Calculated properties

Calculations on ZrSi₂N₄ [I4̄, tetragonal] with r2SCAN yield a density of 4.09 g/cm³, an energy above competing phases of 190 meV/atom and a cohesive energy of 6.15 eV/atom.
With r2SCAN, we obtain for the (101̄1) surface of Cs₄HgCdAsP [R3m, rhombohedral] a surface energy of 0.1 J/m2.
Calculations on ZrTa₂O₆ [P2₁/c, monoclinic] with HSE06 yield a theoretical band gap of 1.2 eV.
Calculations on MgTaO₃ [Pnma, orthorhombic] with r2SCAN yield a volume of 11 Å³/atom.
With r2SCAN, we obtain for Ti₄Cr₂C₅As [P6₃/mmc, hexagonal] a density of 5.53 g/cm³, an energy above competing phases of 12 meV/atom, a cohesive energy of 6.26 eV/atom and a states at Fermi level of 0.17 per eV per atom.
With r2SCAN, we obtain for HfTiMnC [P4/mmm, tetragonal] a formation energy of -0.5 eV/atom.
Calculations on YCrSbO6 [Cc] with a test of r²SCAN+U's magnetic order (no splitting calculated) (remark: not an altermagnet) yield a mean altermagnetic splitting in HSE06 of 0.000 eV.
With r²SCAN+rVV10, we obtain for SrCoSb2S5 [P212121] a volume of 23 Å³/atom.
Calculations on MoSi2-type FeAl2 [I4/mmm] with PBEsol+DMFT at 600 K with a fixed double counting, paramagnetic yield a paramagnet's gap by DMFT of 0.0 eV, a largest instantaneous local moment along one axis by DMFT of 1.61 μB and a paramagnet's largest lasting local moment along one axis by DMFT of 0.11 μB.
With r2SCAN, we obtain for Ti₂Fe₄GeSb [P4/mmm, tetragonal] a shear modulus of 92 GPa and a Young's modulus of 225 GPa.
Calculations on TaMoMn₂ [Fm3̄m, cubic] with r2SCAN yield a shear modulus of 111 GPa and a Young's modulus of 293 GPa.
With r²SCAN+U, we obtain for In2MoO5 [I-4] a largest atomic moment of 1.05 μB, a magnetisation of 0.24 T and a lead of parallel spins over the best other order of 5 meV per magnetic atom.
Calculations on Li₂₆AgBi₉ [P6₃/mcm, hexagonal] with r²SCAN+rVV10 (remark: without spin-orbit coupling) yield a theoretical band gap of 0.5 eV.
With r²SCAN+U, we obtain for Cu₅MnO₄ [P4/mmm, tetragonal] a volume of 13 Å³/atom.
Calculations on W₂Be₂C₃ [R3̄m, rhombohedral] with r2SCAN yield a density of 11.44 g/cm³, an energy above competing phases of 10 meV/atom, a cohesive energy of 6.84 eV/atom and a states at Fermi level of 0.08 per eV per atom.
With r2SCAN, we obtain for La₂HfTcO₇ [C222₁, orthorhombic] a largest atomic moment of 1.57 μB, a magnetisation of 0.00 T and a lead of parallel spins over the best other order of -45 meV per magnetic atom.
With DD-r²SCANH with spin-orbit coupling, we obtain for Be₂As₂O₇ [P1̄, triclinic] a theoretical band gap of 6.2 eV.
Calculations on Rb4Ge3SiTe6 [P21] (no spin) with r²SCAN+rVV10 yield a density of 4.39 g/cm³ and a cohesive energy of 3.04 eV/atom.
With r2SCAN, we obtain for Zn₂Fe₂Tc₂O₉ [P3̄c1, trigonal] a shear modulus of 71 GPa and a Young's modulus of 191 GPa.
Calculations on ZnNiZrO₄ [P4₁22, tetragonal] with r²SCAN+U yield a formation energy of -2.4 eV/atom.
With HSE06, we obtain for La2CuTiO6 [P21/c] a largest atomic moment of 0.71 μB, a magnetisation of 0.00 T and a lead of parallel spins over the best other order of -97 meV per magnetic atom.
With r2SCAN, we obtain for NbV₂S [Cmcm, orthorhombic] a density of 6.89 g/cm³, an energy above competing phases of 50 meV/atom, a cohesive energy of 5.32 eV/atom and a states at Fermi level of 0.88 per eV per atom.
With r2SCAN, we obtain for Cs₄TiF₁₀ [C2, monoclinic] a volume of 21 Å³/atom.
With r²SCAN+rVV10, we obtain for Ag₃RuCl₆ [P3̄1c, trigonal] a theoretical band gap of 0.5 eV.
Calculations on SrCaThTe₄ [P2/m, monoclinic] with r²SCAN+rVV10 yield an energy above competing phases of 44 meV/atom.
Calculations on CaMg₁₅Si₈ [Pm, monoclinic] with r2SCAN yield a shear modulus of 31 GPa and a Young's modulus of 80 GPa.
Calculations on TbTiTaN₄ [Cmc2₁, orthorhombic] with r2SCAN yield a formation energy of -1.6 eV/atom.
Calculations on Cr₂O₅ [Pmmn, orthorhombic] (double counting: following, bands: r2scan, kelvin: 600) with r²SCAN+DMFT at 600 K yield a magnetic ions' share of the states at the poorer edge of that gap of 0.00 %.
With r2SCAN, we obtain for TaNb2O5 [R-3] a density of 7.18 g/cm³, an energy above competing phases of 58 meV/atom and a cohesive energy of 7.05 eV/atom.
With r2SCAN, we obtain for CoNi3Be4 [Im-3m] a formation energy of -0.4 eV/atom.
With r²SCAN+rVV10, we obtain for ZrO(NO₂)₂ [Imm2, orthorhombic] a density of 3.03 g/cm³, an energy above competing phases of 280 meV/atom and a cohesive energy of 5.01 eV/atom.
With r2SCAN, we obtain for Sr₂Cu₂IrO₅ [P2/m, monoclinic] a formation energy of -1.4 eV/atom.